DFT results

Sb3AsS6, Te substituting for S (site 4 of 6) in a sheet, 1 in 18
functional: HSE06
remark: doubtful: the cell isn't fully relaxed
EA: 3.96 eV

ordered Cd0.2Zn0.8Se0.4Te0.6 (010) surface [Cm], t_film = 4.2 Å
functional: PBEsol
EA: 3.26 eV

Pb2 S3 Sn1 (001) surface [Pmmn], t_film = 11.8 Å
functional: HSE06
EA: 3.00 eV

Mg2 Pb1 S3 (11-20) surface [P-3m1], t_film = 7.6 Å
functional: PBEsol
EA: 3.28 eV

As1 Cd1 P1 Sr2 (110) surface [Cmc2_1], t_film = 12.6 Å
functional: r2SCAN
EA: 1.97 eV

AgPbAsS3 [P21/c], (001) surface, 10.9 Å film
functional: rev-vdW-DF2
EA: 4.00 eV

RhSbS3 [P21/m], sheet, 2 layers
functional: r2SCAN+D3(BJ)
EA: 4.81 eV

tellurium dioxide (010) surface [Ima2], t_film = 13.1 Å
functional: PBEsol
EA: 4.33 eV